- V2Ru5Ir (space group Amm2, #38): r²SCAN formation energy -0.2 eV per atom
- RbCsPtC2 (space group P3m1, #156): PET-MAD-S 1.6 (machine-learned potential) shear modulus (Hill average) 13.36 GPa, Young's modulus (Hill average) 35.95 GPa, elastic constant C11 36.73 GPa, elastic constant C12 26.90 GPa, elastic constant C13 10.10 GPa, elastic constant C33 261.2 GPa
- Ca6ZrS8 (space group Fm-3m, #225): GGA-PBEsol hole mass (harmonic mean over directions) 0.612 m_e, shear modulus (Hill average) 36.39 GPa, Young's modulus (Hill average) 89.34 GPa, elastic constant C11 119.0 GPa, elastic constant C12 22.44 GPa
- BaCaSbH (space group P-6m2, #187): GGA-PBEsol highest zone-centre vibration of the computed cell 860.0 cm⁻¹